r2SCAN+rVV10 predicts that monoclinic C10H12BrNO2 in P21, no. 4 has a per-atom electron population of the occupied N(2p) states of 3.8, a DOS-weighted average of E − E_VBM over occupied N 2p states of -5.19 eV, a per-atom electron population of the occupied Br(4p) states of 5.0 and a DOS-weighted average of E − E_VBM over occupied Br 4p states of -2.38 eV.

DFT-r2SCAN predicts that tetragonal Al2ZrSi in I-4m2, no. 119 has a per-atom electron population of the occupied Zr(4d) states of 3.6, a band center ε_4d − EF of occupied Zr states of -2.86 eV, a per-atom electron population of the occupied Al(3p) states of 1.9, a band center ε_3p − EF of occupied Al states of -4.64 eV, a per-atom electron population of the occupied Si(3p) states of 2.8 and a band center ε_3p − EF of occupied Si states of -4.16 eV.

DFT-r2SCAN predicts that orthorhombic PtZn2O4 in Imma, no. 74 has a per-atom electron population of the occupied Zn(3d) states of 9.9, a DOS-weighted average of E − E_VBM over occupied Zn 3d states of -5.31 eV, a per-atom electron population of the occupied Pt(5d) states of 7.6, a DOS-weighted average of E − E_VBM over occupied Pt 5d states of -4.25 eV, a per-atom electron population of the occupied O(2p) states of 5.1 and a DOS-weighted average of E − E_VBM over occupied O 2p states of -4.30 eV.

r2SCAN+rVV10 gives triclinic C16H24B2P2 in P-1, no. 2 a per-atom electron population of the occupied C(2p) states of 3.2, a DOS-weighted average of E − E_VBM over occupied C 2p states of -4.41 eV, a per-atom electron population of the occupied H(1s) states of 0.8, a DOS-weighted average of E − E_VBM over occupied H 1s states of -4.07 eV, a per-atom electron population of the occupied B(2p) states of 2.9 and a DOS-weighted average of E − E_VBM over occupied B 2p states of -1.19 eV.

DFT-r2SCAN predicts that orthorhombic Al2ZnPt3Zr3 in Amm2, no. 38 has a per-atom electron population of the occupied Zr(4d) states of 3.0, a band center ε_4d − EF of occupied Zr states of -2.65 eV, a per-atom electron population of the occupied Pt(5d) states of 8.9, a band center ε_5d − EF of occupied Pt states of -4.20 eV, a per-atom electron population of the occupied Zn(3d) states of 9.9 and a band center ε_3d − EF of occupied Zn states of -7.31 eV.

DFT-r2SCAN predicts that orthorhombic SnAgGe2Se4 in Fmm2, no. 42 has a per-atom electron population of the occupied Ag(4d) states of 9.8, a band center ε_4d − EF of occupied Ag states of -3.83 eV, a per-atom electron population of the occupied Sn(5s) states of 1.7, a band center ε_5s − EF of occupied Sn states of -6.53 eV, a per-atom electron population of the occupied Sn(5p) states of 1.9 and a per-atom electron population of the occupied Ge(4s) states of 1.9.

DFT-r2SCAN gives tetragonal PdY2RaO5 in P4/mbm, no. 127 a per-atom electron population of the occupied Y(4d) states of 1.2, a DOS-weighted average of E − E_VBM over occupied Y 4d states of -2.91 eV, a per-atom electron population of the occupied Pd(4d) states of 8.6, a DOS-weighted average of E − E_VBM over occupied Pd 4d states of -2.40 eV, a per-atom electron population of the occupied O(2p) states of 5.0 and a DOS-weighted average of E − E_VBM over occupied O 2p states of -2.46 eV.

DFT-r2SCAN predicts that tetragonal Al5PtMg in P4/mmm, no. 123 has a per-atom electron population of the occupied Pt(5d) states of 9.0, a band center ε_5d − EF of occupied Pt states of -5.10 eV, a per-atom electron population of the occupied Al(3p) states of 2.3 and a band center ε_3p − EF of occupied Al states of -4.06 eV.

DFT-r2SCAN predicts that monoclinic Cd2SeO6H2 in C2/c, no. 15 has a per-atom electron population of the occupied Cd(4d) states of 9.9, a DOS-weighted average of E − E_VBM over occupied Cd 4d states of -5.86 eV, a per-atom electron population of the occupied H(1s) states of 0.3, a DOS-weighted average of E − E_VBM over occupied H 1s states of -5.26 eV, a per-atom electron population of the occupied Se(4p) states of 1.4 and a DOS-weighted average of E − E_VBM over occupied Se 4p states of -5.60 eV.

r2SCAN+rVV10 gives Rb3NdBi2S6 in C2/m a per-atom electron population of the occupied Rb(4p) states of 6.0, a DOS-weighted average of E − E_VBM over occupied Rb 4p states of -10.32 eV, a per-atom electron population of the occupied Nd(5d) states of 1.8, a per-atom electron population of the occupied Bi(6s) states of 2.0, a DOS-weighted average of E − E_VBM over occupied Bi 6s states of -9.47 eV and a per-atom electron population of the occupied Bi(6p) states of 2.1.

r2SCAN+U predicts that rhombohedral MnHf4P6O24 in R-3, no. 148 has a per-atom electron population of the occupied O(2p) states of 5.0 and a DOS-weighted average of E − E_VBM over occupied O 2p states of -2.81 eV.

DFT-r2SCAN gives triclinic RhNi2S4 in P-1, no. 2 a per-atom electron population of the occupied Ni(3d) states of 8.6, a band center ε_3d − EF of occupied Ni states of -2.47 eV, a per-atom electron population of the occupied Rh(4d) states of 7.9, a band center ε_4d − EF of occupied Rh states of -3.22 eV, a per-atom electron population of the occupied S(3p) states of 4.5 and a band center ε_3p − EF of occupied S states of -4.46 eV.

DFT-r2SCAN gives monoclinic RaTiAs2O8 in C2/m, no. 12 a per-atom electron population of the occupied Ti(3d) states of 1.9, a DOS-weighted average of E − E_VBM over occupied Ti 3d states of -3.32 eV, a per-atom electron population of the occupied As(4s) states of 0.5, a DOS-weighted average of E − E_VBM over occupied As 4s states of -8.12 eV, a per-atom electron population of the occupied As(4p) states of 1.1 and a DOS-weighted average of E − E_VBM over occupied As 4p states of -4.42 eV.

DFT-r2SCAN gives orthorhombic GaZnIrCa in Cmc21, no. 36 a per-atom electron population of the occupied Ga(4p) states of 2.7 and a band center ε_4p − EF of occupied Ga states of -3.05 eV.

DFT-r2SCAN predicts that hexagonal Sn2In3IrSc3 in P-62m, no. 189 has a per-atom electron population of the occupied In(5p) states of 2.3, a band center ε_5p − EF of occupied In states of -3.92 eV, a per-atom electron population of the occupied Sn(5s) states of 1.3, a band center ε_5s − EF of occupied Sn states of -8.29 eV, a per-atom electron population of the occupied Sn(5p) states of 3.2 and a band center ε_5p − EF of occupied Sn states of -3.16 eV.

DFT-r2SCAN predicts that Mg4TaPt5 in P4/mmm has a per-atom electron population of the occupied Ta(5d) states of 4.0, a band center ε_5d − EF of occupied Ta states of -2.92 eV, a per-atom electron population of the occupied Pt(5d) states of 9.3 and a band center ε_5d − EF of occupied Pt states of -3.52 eV.